Compound	Symmetry	Method	E_f [eV atom⁻¹]
In7P2As4Sb	#160	r²SCAN	-0.34